According to r²SCAN, Sr3SbBO3 (P63/mmc) has a root-mean-square displacement of strontium along the c axis at 298 K of 0.092 Å, a Sr RMS displacement ⊥ c at 298 K of 0.090 Å, a root-mean-square displacement of antimony along the c axis at 298 K of 0.085 Å, a Sb RMS displacement ⊥ c at 298 K of 0.095 Å, a root-mean-square displacement of boron along the c axis at 298 K of 0.092 Å and a B RMS displacement ⊥ c at 298 K of 0.072 Å.
According to r²SCAN, Al1 B1 Ba1 F2 O3 (P6$_3$/m) has a root-mean-square displacement of barium along the c axis at 298 K of 0.086 Å, a Ba RMS displacement ⊥ c at 298 K of 0.090 Å, a root-mean-square displacement of aluminum along the c axis at 298 K of 0.084 Å, an Al RMS displacement ⊥ c at 298 K of 0.071 Å, a root-mean-square displacement of boron along the c axis at 298 K of 0.091 Å and a B RMS displacement ⊥ c at 298 K of 0.070 Å.
According to r2SCAN+rVV10, Ba1 Cu1 S3 (P2$_1$) has an rms vibrational amplitude of S in the a direction at 298 K of 0.113 Å, a S rms displacement from equilibrium along b, ⟨u_b²⟩^(1/2), at 298 K of 0.127 Å and a root-mean-square displacement of sulfur along the c axis at 298 K of 0.123 Å.
At the r²SCAN level, Ca2 N3 V1 (C2/c) shows an rms vibrational amplitude of N in the a direction at 298 K of 0.100 Å, a N rms displacement from equilibrium along b, ⟨u_b²⟩^(1/2), at 298 K of 0.089 Å and a root-mean-square displacement of nitrogen along the c axis at 298 K of 0.084 Å.
According to r²SCAN, Mg2 N3 Nb1 (C2/c) has an rms vibrational amplitude of N in the a direction at 298 K of 0.065 Å, a N rms displacement from equilibrium along b, ⟨u_b²⟩^(1/2), at 298 K of 0.071 Å and a root-mean-square displacement of nitrogen along the c axis at 298 K of 0.066 Å.
According to r2SCAN+rVV10, Ba5 Se1 Te4 (Immm) has an rms vibrational amplitude of Se in the a direction at 298 K of 0.110 Å, a Se rms displacement from equilibrium along b, ⟨u_b²⟩^(1/2), at 298 K of 0.128 Å and a root-mean-square displacement of selenium along the c axis at 298 K of 0.113 Å.
According to r²SCAN, Al1 Cr1 O6 Pd1 (P4$_2$nm) has a root-mean-square displacement of palladium along the c axis at 298 K of 0.043 Å, a Pd RMS displacement ⊥ c at 298 K of 0.046 Å, a root-mean-square displacement of aluminum along the c axis at 298 K of 0.054 Å, an Al RMS displacement ⊥ c at 298 K of 0.061 Å, a root-mean-square displacement of chromium along the c axis at 298 K of 0.048 Å and a Cr RMS displacement ⊥ c at 298 K of 0.056 Å.
According to r²SCAN, Ho2 Pb1 S4 (Pnma) has an rms vibrational amplitude of Pb in the a direction at 298 K of 0.169 Å, a Pb rms displacement from equilibrium along b, ⟨u_b²⟩^(1/2), at 298 K of 0.179 Å, a root-mean-square displacement of lead along the c axis at 298 K of 0.151 Å, an rms vibrational amplitude of Ho in the a direction at 298 K of 0.101 Å, a Ho rms displacement from equilibrium along b, ⟨u_b²⟩^(1/2), at 298 K of 0.083 Å and a root-mean-square displacement of holmium along the c axis at 298 K of 0.094 Å.
At the r2SCAN+U level, Ni1 O4 Te1 (Imma) shows an rms vibrational amplitude of O in the a direction at 298 K of 0.084 Å, an O rms displacement from equilibrium along b, ⟨u_b²⟩^(1/2), at 298 K of 0.076 Å and a root-mean-square displacement of oxygen along the c axis at 298 K of 0.082 Å.
According to r²SCAN, NaAlSi3O8 (P-1) has an rms vibrational amplitude of Si in the a direction at 298 K of 0.079 Å, a Si rms displacement from equilibrium along b, ⟨u_b²⟩^(1/2), at 298 K of 0.073 Å, a root-mean-square displacement of silicon along the c axis at 298 K of 0.077 Å, an rms vibrational amplitude of O in the a direction at 298 K of 0.114 Å, an O rms displacement from equilibrium along b, ⟨u_b²⟩^(1/2), at 298 K of 0.105 Å and a root-mean-square displacement of oxygen along the c axis at 298 K of 0.107 Å.
According to r²SCAN, DyAl3 (R-3m) has a root-mean-square displacement of dysprosium along the c axis at 298 K of 0.071 Å, a Dy RMS displacement ⊥ c at 298 K of 0.066 Å, a root-mean-square displacement of aluminum along the c axis at 298 K of 0.080 Å and an Al RMS displacement ⊥ c at 298 K of 0.087 Å.
At the r2SCAN+rVV10 level, Be1 Cu2 Si1 Te4 (I-42m) shows a root-mean-square displacement of copper along the c axis at 298 K of 0.115 Å, a Cu RMS displacement ⊥ c at 298 K of 0.118 Å, a root-mean-square displacement of beryllium along the c axis at 298 K of 0.111 Å, a Be RMS displacement ⊥ c at 298 K of 0.112 Å, a root-mean-square displacement of silicon along the c axis at 298 K of 0.093 Å and a Si RMS displacement ⊥ c at 298 K of 0.094 Å.
According to r²SCAN, O3 Sb1 Sm3 (C2/m) has an rms vibrational amplitude of O in the a direction at 298 K of 0.089 Å, an O rms displacement from equilibrium along b, ⟨u_b²⟩^(1/2), at 298 K of 0.079 Å and a root-mean-square displacement of oxygen along the c axis at 298 K of 0.095 Å.
At the r²SCAN level, Sr2ZnS3 (Pnma) shows an rms vibrational amplitude of S in the a direction at 298 K of 0.095 Å, a S rms displacement from equilibrium along b, ⟨u_b²⟩^(1/2), at 298 K of 0.094 Å and a root-mean-square displacement of sulfur along the c axis at 298 K of 0.096 Å.
At the r²SCAN level, I6 O18 Rb2 Zr1 (R-3) shows a root-mean-square displacement of rubidium along the c axis at 298 K of 0.134 Å, a Rb RMS displacement ⊥ c at 298 K of 0.139 Å, a root-mean-square displacement of zirconium along the c axis at 298 K of 0.098 Å, a Zr RMS displacement ⊥ c at 298 K of 0.095 Å, a root-mean-square displacement of iodine along the c axis at 298 K of 0.103 Å and an I RMS displacement ⊥ c at 298 K of 0.101 Å.
At the r²SCAN level, olivine-type LiLuSiO$_4$ shows an rms vibrational amplitude of Si in the a direction at 298 K of 0.066 Å, a Si rms displacement from equilibrium along b, ⟨u_b²⟩^(1/2), at 298 K of 0.071 Å, a root-mean-square displacement of silicon along the c axis at 298 K of 0.066 Å, an rms vibrational amplitude of O in the a direction at 298 K of 0.085 Å, an O rms displacement from equilibrium along b, ⟨u_b²⟩^(1/2), at 298 K of 0.091 Å and a root-mean-square displacement of oxygen along the c axis at 298 K of 0.083 Å.